DFT results

When orthorhombic CoPdGe2 (Pmc2_1) ((1,1) superlattice) is calculated with PET-OMat-S (machine-learned potential), the V/N is 14.8 Å³ per atom.

When tetragonal VPd2Pt2 (P4/n) ((2,2) superlattice) is calculated with r²SCAN, the formation energy from the elements is -0.32 eV atom⁻¹.

When trigonal Sr2MnZnO2SeS (P3m1) ((1,1) superlattice) is calculated with HSE06, the largest local magnetic moment (spin contribution) is 4.449 Bohr magnetons and the median photon energy of the optical transitions is 7.900 eV.

When tetragonal AgAuIn4 (P4/nbm) ((1,1) superlattice) is calculated with r²SCAN (remark: doubtful), the N(E) within ~0.4 eV of E_F is 0.333 states/eV per atom.

We ran r²SCAN on tetragonal MnFePt2Ni4 (P-4m2) ((1,1) superlattice) and found that its N(E) within ~0.4 eV of E_F is 0.781 states/eV per atom, its spin polarisation of the electronic states near the Fermi level is -58.08 % and its largest local magnetic moment (spin contribution) is 3.778 Bohr magnetons.

When a nanosheet of ZnSnO3 (parallel-stacked bilayer with O directly above non-interfacial O) is calculated with r²SCAN+D3(BJ) (remark: doubtful), the work function Φ is 5.51 eV.

We ran PBEsol+DMFT on monoclinic K2Rh2SeS3 (Cm) and found that its theoretical energy gap is 1.35 eV.

We ran WC on orthorhombic Y6ZnCdN2 (Pmma) ((2,2) superlattice) (remark: doubtful: it includes the strain energy of another functional's geometry) and found that its formation energy from the elements is -0.90 eV atom⁻¹.

When trigonal CuAuNiSn2 (P3m1) is calculated with PET-OMat-S (machine-learned potential), the arithmetic mean of the Voigt and Reuss shear moduli is 17.81 GPa, the polycrystalline Young's modulus (Hill) is 50.34 GPa, the stiffness matrix element C11 is 118.6 GPa, the stiffness matrix element C12 is 101.9 GPa, the stiffness matrix element C13 is 67.40 GPa and the stiffness matrix element C33 is 159.8 GPa.

We ran PBEsol on cubic NbNi2 (Fd-3m) and found that its formation energy from the elements is -0.21 eV atom⁻¹.

When orthorhombic Mo2CoCu (Pmm2) is calculated with r²SCAN, the V/N is 13.1 Å³ per atom.

When rhombohedral Sc3C (R-3m) is calculated with PET-OMat-S (machine-learned potential), the arithmetic mean of the Voigt and Reuss shear moduli is 30.32 GPa, the polycrystalline Young's modulus (Hill) is 78.72 GPa, the stiffness matrix element C11 is 151.9 GPa, the stiffness matrix element C12 is 47.36 GPa, the stiffness matrix element C13 is 18.73 GPa and the stiffness matrix element C33 is 120.5 GPa.

When rhombohedral CsRbKCu3AsP (R3m) ((2,2) superlattice) is calculated with HSE06, the formation energy from the elements is -0.35 eV atom⁻¹.

We ran r²SCAN+D3(BJ) on monoclinic TaNbSe2S2 (Pm) ((2,2) superlattice) and found that its average bond length from Ta to its 6 closest atoms is 2.528 angstrom and its average bond length from Nb to its 6 closest atoms is 2.535 angstrom.

We ran OFR2 on MgHfNbC (P2/m) (1 + 1 superlattice) and found that its N(E) within ~0.4 eV of E_F is 0.568 states/eV per atom.

When Mo2RhNi (Pmmn) is calculated with rSCAN, the N(E) within ~0.4 eV of E_F is 0.702 states/eV per atom.

We ran LDA on monoclinic AuPO2 (Pm) (remark: doubtful: it relaxed to a cell whose proportions differ from the given one's by over 8%) and found that its V/N is 13.7 Å³ per atom.

When tetragonal Nb6InSn (P-4m2) ((2,2) superlattice) is calculated with r²SCAN, the V/N is 18.7 Å³ per atom.

We ran LDA on tetragonal CdSiN2 (I-42d) and found that its harmonic mean of the directional hole effective masses is 0.996 m₀.

We ran PBEsol+U on tetragonal CeSeBr (P4/nmm) and found that its net magnetic moment μ is 0.33 μB/atom.

We ran r²SCAN on C15 GdAl2 and found that its theoretical energy gap is 0.00 eV.

We ran PBEsol on CsNaZn2AsP (Pm) (2 + 2 superlattice) and found that its electron effective mass is 0.08 m₀.

We ran MACE-MPA-0 (machine-learned potential) on Pt2Co3Cu3 (R-3m) (1 + 1 superlattice) and found that its V/N is 12.6 Å³ per atom.

We ran v2-sregTM on monoclinic Mg2TiNb2In (Cm) ((2,2) superlattice) and found that its N(E) within ~0.4 eV of E_F is 0.804 states/eV per atom.

We ran r²SCAN on rhombohedral TiNi4 (R-3m) and found that its theoretical energy gap is 0.00 eV.

We ran WC on LaIr2AsSi (I4mm) and found that its N(E) within ~0.4 eV of E_F is 0.425 states/eV per atom.

We ran HSE06 on orthorhombic PtAuAl (Cmmm) ((1,1) superlattice) and found that its theoretical energy gap is 0.00 eV.

When trigonal YLuAg2Te4 (P-3m1) ((1,1) superlattice) is calculated with PBEsol, the stiffness matrix element C44 is 22.85 GPa, the ν_H is 0.329, the isotropic aggregate V_P is 3.415 km s⁻¹, the transverse elastic wave velocity in the polycrystal is 1.724 km s⁻¹ and the Debye temperature from elastic constants is 192.0 K.

When hexagonal NbTaGa (P6_3/mmc) is calculated with vdW-DF-cx, the N(E) within ~0.4 eV of E_F is 0.739 states/eV per atom.

When orthorhombic RbO (Cmce) is calculated with PBE0, the median photon energy of the optical transitions is 13.74 eV.

We ran HSE06 on TiSiO4 (I41/amd) and found that its harmonic mean of the directional hole effective masses is 1.741 m₀.

We ran HSE06+BSE on tetragonal Rb2CuAuC4 (P4/mmm) ((2,2) superlattice) (remark: doubtful: differences from other cells or methods may come from unequal k-meshes, smearings or other settings) and found that its E_B of the lowest-lying direct exciton is 1.036 eV, its lowest dipole-allowed exciton energy is 2.277 eV and its energy at which optical absorption first reaches 10 per micrometre is 2.091 eV.